formula	space group	system	method	remark	result
(11-20)-oriented InSn surface	P-6m2, No. 187	14.6 Å thick	HSE12	doubtful: it includes the strain energy of another functional's geometry	γ_surf 0.4 J m⁻²
Co5Ni3	Cmmm, No. 65	-	N12	-	theoretical band gap 0.0 eV
(100)-oriented Cr2NiB2 surface	Immm, No. 71	10.6 Å thick	HSE06 hybrid DFT	-	work function φ 4.4 eV
AuCuIn4	P4/mmm, No. 123	V_{Au}⁰ defect, pure-element reservoirs, 24-atom supercell	DFT-LDA	doubtful: it includes the strain energy of another functional's geometry	formation energy E_f 1.3 eV
B8 aluminum monophosphide	-	Sb_{P} defect, 1 in every 18 substituted	HSE06 hybrid DFT	-	mean density of states in a window of roughly ±0.4 eV centred on EF 0.138 states/eV per atom
RbCO	Fmmm, No. 69	-	DFT (PBEsol)	-	cell volume per atom 18 Å3/atom
FeGa3	P42/mnm	Na substituting for Ga (3-fold site), 1 in 24	DFT (PBEsol)	-	total magnetization of the cell 1.999 Bohr magnetons; maximum local spin moment 1.280 Bohr magnetons
RhPt5	Cmmm	(100) surface, 9.7 Å film	r2SCAN meta-GGA	-	average nearest-neighbor distance 2.721 Å; separation of the film's two opposite outermost atomic planes 7.713 Å; shortest interatomic distance 2.694 Å
Ba3CaRh2O9	P-3m1, No. 164	-	WC	-	mean density of states in a window of roughly ±0.4 eV centred on EF 0.701 states/eV per atom; maximum local spin moment 0.001 Bohr magnetons
(10-10)-oriented Ta2RuN3 surface	P-62m, No. 189	8.9 Å thick	HSE06 hybrid DFT	-	mean density of states in a window of roughly ±0.2 eV centred on EF 0.304 states/eV per atom
BaPb2Zr3O9	C2, No. 5	-	HSE06 hybrid DFT	-	cell volume per atom 15 Å3/atom
Cd4SiGe3P4As4	P1, No. 1	-	DFT (PBEsol)	-	hole effective mass mh* harmonically averaged over directions 0.093 m₀; alloy formation enthalpy from the Cc parent compounds CdSiPAs and CdGePAs 0.668 meV/atom